{"formula": "α-cristobalite SiO2(101) with 4.9 single silanols per nm²", "case": "loss peak (mostly the O-H stretch of hydrogen-bonded OH bonded to Si; the higher in wavenumber of 2 such) in the infrared difference spectrum (after less before, reacting groups only, field normal to the surface, 20 cm-1 line width) of the step Hf-O-H* + GaMe3 → Hf-O-GaMe2* + CH4 (earlier: HfCl4 binds at O-H and loses Cl as HCl, then H2O replaces the grafted group's Cl with OH, releasing HCl (three times)), 1.6 nm² cell", "xc": "r²SCAN+rVV10", "remark": "not checked against measurements; the product may have lower forms", "IR intensity loss per cell (equivalent single line of the same peak height) [km/mol]": 380}